First-principles data

## clean (110) surface of molybdenum, surface Mo atom (bonded to 10 Mo, and to C and In of the adsorbate; level with the adsorbate-free surface's top heavy atom) beside the adsorbed product of the step InMe3 → InMe2* + Me*, θ = 0.89 nm⁻²
RPBE ΔSCF on r²SCAN+rVV10 geometries results
remark: its lab check passed, but had no case like this; the product may have lower forms
Fermi-referenced Mo 3d5/2 XPS binding energy calibrated to a single measured peak: 227.70 eV
Mo 3d5/2 binding energy shift relative to the substrate peak: -0.20 eV